First-principles data

According to PBEsol on r2SCAN+rVV10 geometries, perovskite BaZrO3:Zn (1 Zn_Ba per 8 f.u.) (relaxed to zero stress, space group P1, pseudocubic lattice a ≤ b ≤ c) (remark: not checked against measurements) has an a-axis Born effective charge averaged over the Ba atoms of 2.67 e, a mean Born charge of barium in the b direction of 2.74 e, a ⟨Z*cc⟩ of Ba of 2.74 e, an a-axis Born effective charge averaged over the Zn atoms of 2.43 e, a mean Born charge of zinc in the b direction of 2.07 e and a ⟨Z*cc⟩ of Zn of 1.88 e.